DFT results

Sc₂InSi₂ in P4/mbm, tetragonal was studied in r2SCAN, where its shear modulus equals 60.2 GPa, its elastic modulus equals 149 GPa, its Poisson's ratio ν equals 0.24, its mass density equals 4.64 g/cc, its bulk modulus B equals 93.6 GPa and its elastic anisotropy (universal index) equals 0.28.